Calculated properties

* Sn3PtSe4S4 (C2/m): PET-OMat-S (machine-learned potential) formation energy per atom -0.38 eV per atom